MACE-MPA-0 (machine-learned potential) run on Tl1 V2 (I4/mmm) finished: elastic constant C44 = 58.79 GPa, Poisson's ratio (Hill average) = 0.321, longitudinal speed of sound in a polycrystal = 4.263 km/s, transverse speed of sound in a polycrystal = 2.188 km/s, elastic Debye temperature = 287.6 K
PET-OMat-S (machine-learned potential) run on Al4 La1 Sc5 (P4/mmm) finished: elastic constant C44 = 62.05 GPa, Poisson's ratio (Hill average) = 0.268, longitudinal speed of sound in a polycrystal = 5.228 km/s, transverse speed of sound in a polycrystal = 2.942 km/s, elastic Debye temperature = 350.0 K
DFT-LDA run on c-BN, under +1.5% shear between [110] and [001] finished: energy relative to the unstrained cell = 1.916 meV/atom, shear stress = 7.118 GPa
MS-B86bl run on Bi1 Cs2 I6 In1 (R-3) finished: calculated smallest direct gap = 0.960 eV
r2SCAN+D3(BJ)-ATM run on Au1 Cs1 Te2 Zn1 (Cmme) finished: formation energy = -0.69 eV per atom
MACE-MPA-0 (machine-learned potential) run on C1 Hf6 O2 (P-31m) finished: lowest optical phonon at the zone centre (negative if imaginary) = 69.85 cm⁻¹
revTPSS run on In1 Pd3 (R-3m) finished: density of states within about 0.4 eV of the Fermi level = 0.787 states/eV per atom
HSE06 hybrid DFT run on ScW5 (Cmmm) finished: volume = 16.3 Å³ per atom